ErNb2O8Rb3 (space group #164) was studied in r²SCAN, where its m_h* (ab plane) equals 4.0 m_e and its m_h* (∥ c) equals 3.8 m_e. Cl6Pb2V (space group #148) was studied in r2SCAN+U+rVV10, where its m_h* (ab plane) equals 7.0 m_e. Bi4NbO8Br (space group Pbcn) was studied in r²SCAN, where its m*_h,a equals 4.1 m_e, its b-axis hole mass m_h,b equals 4.3 m_e and its m_h* (∥ c) equals 6.4 m_e. Within r²SCAN, CaFLiO6Ta2 (space group #74) is found to have a b-axis hole mass m_h,b of 2.1 m_e, a m_h* (∥ c) of 2.6 m_e and a m*_h,a of 3.2 m_e. Within r²SCAN, CsNpO2(CO3) (space group P63/mmc) is found to have a m_h* (ab plane) of 37 m_e. CuTe3ThTl (space group #63) was studied in r2SCAN+rVV10, where its m*_h,a equals 0.66 m_e, its b-axis hole mass m_h,b equals 0.70 m_e and its m_h* (∥ c) equals 2.6 m_e. Se3Y2 (space group #11) was studied in r2SCAN+rVV10, where its hole eff. mass (11° from [10−1]) equals 0.50 m_e, its hole eff. mass (9° from [101]) equals 2.7 m_e and its b-axis hole mass m_h,b equals 2.9 m_e. As2MgO6 (space group #193) was studied in r²SCAN, where its m_h* (ab plane) equals 30 m_e and its m_h* (∥ c) equals 0.93 m_e.